First-principles data

DFT (PBEsol) run on Sc2SbS (R-3m, rhombohedral) finished: ΔHf = -1.46 eV atom⁻¹
DFT (r2SCAN) run on Mo2GaC MAX phase (P6_3/mmc, hexagonal) finished: ΔHf = -0.15 eV atom⁻¹
hybrid DFT (HSE06) run on Ag3NbSe3Te (R3m, rhombohedral) finished: ΔHf = -0.51 eV atom⁻¹
BEEF-vdW run on C14H20AgF12N2O2 (P2/c, monoclinic) (remark: doubtful: it includes the strain energy of another functional's geometry) finished: ΔHf = -0.65 eV atom⁻¹
SCAN run on CoCrF6 (R-3, rhombohedral) (remark: doubtful: it includes the strain energy of another functional's geometry) finished: ΔHf = -2.66 eV atom⁻¹
DFT (PBEsol) run on Ti4W5 (P-3m1) finished: ΔHf = 0.01 eV atom⁻¹
DFT-LDA run on PbSn4HgSe6 (P2/m, monoclinic) (remark: doubtful: it includes the strain energy of another functional's geometry) finished: ΔHf = -0.37 eV atom⁻¹
hybrid DFT (HSE06) run on SnPTe3 (P2_1/m, monoclinic) (remark: doubtful: it includes the strain energy of another functional's geometry) finished: ΔHf = 0.03 eV atom⁻¹